compound & case & method & remark & result \\
\hline
gaseous SiH(NiPr2) & name: (diisopropylamido)hydridosilicon & binary-encounter-Bethe (BEB) theory on G0W0 levels//ωB97X-D3(BJ) & not checked against measurements & total electron-impact ionization cross section Q$_{ion}$(10 eV) 0.586 Å²; total electron-impact ionization cross section Q$_{ion}$(12 eV) 1.52 Å²; total electron-impact ionization cross section Q$_{ion}$(15 eV) 3.96 Å²; total electron-impact ionization cross section Q$_{ion}$(20 eV) 9.48 Å²; total electron-impact ionization cross section Q$_{ion}$(30 eV) 17.2 Å²; total electron-impact ionization cross section Q$_{ion}$(50 eV) 23.1 Å² \\
gaseous ZrEt4 & name: tetraethylzirconium & binary-encounter-Bethe (BEB) theory on Hartree-Fock orbitals with an ωB97M-V threshold & not checked against measurements & total electron-impact ionization cross section Q$_{ion}$(10 eV) 1.02 Å²; total electron-impact ionization cross section Q$_{ion}$(12 eV) 2.50 Å² \\
gaseous guan & name: the neutral radical of the N,N'-diisopropyl-2-dimethylamidoguanidinato ligand & binary-encounter-Bethe (BEB) theory on G0W0 levels//ωB97X-D3(BJ) & not checked against measurements & total electron-impact ionization cross section Q$_{ion}$(10 eV) 0.326 Å²; total electron-impact ionization cross section Q$_{ion}$(12 eV) 1.25 Å²; total electron-impact ionization cross section Q$_{ion}$(15 eV) 4.20 Å²; total electron-impact ionization cross section Q$_{ion}$(20 eV) 11.3 Å²; total electron-impact ionization cross section Q$_{ion}$(30 eV) 21.8 Å²; total electron-impact ionization cross section Q$_{ion}$(50 eV) 30.6 Å² \\
gaseous MoCl2Br3 & name: tribromodichloromolybdenum & binary-encounter-Bethe (BEB) theory on Hartree-Fock orbitals with an ωB97M-V threshold & not checked against measurements; its ionization threshold is unsure & total electron-impact ionization cross section Q$_{ion}$(10 eV) 0.0554 Å²; total electron-impact ionization cross section Q$_{ion}$(12 eV) 0.588 Å² \\